Computed values

When the reaction Ru(tmm)(CO)3 → Ru(tmm)(CO)2* + CO (Ru(tmm)(CO)3 = tricarbonyl(trimethylenemethane)ruthenium) at a full inhibitor layer of CF3COOH (bound by CF3COOH + NH2* → C2O2F3* + NH3; 3.4 per nm²), less one molecule per cell, on amorphous Si3N4 with 4.3 NH2 and 4.3 NH per nm² (1.16 nm² cell, gas at 10 Pa) is calculated with transition-state theory on r2SCAN+rVV10 (remark: not checked against measurements; an unconfirmed saddle; its edge-sharing tetrahedra may be unusually reactive; one patch of a glass that a learned potential made; the slab has a lower form; with estimated vibrations), the activation energy for reaction out of the adsorbed state from the Arrhenius equation at 250 °C is 1.86 eV, the log10 of the pre-exponential factor for the reaction from the adsorbed state in s⁻¹ at 250 °C is 13.5, the log10 of the first-order rate constant for reaction of the adsorbed species, in s⁻¹, at 250 °C is -4.5, the log10(k_−1/s⁻¹) for the reverse step at 250 °C is 7.8 and the base-10 logarithm of the reactive sticking coefficient, 250 °C is -15.7.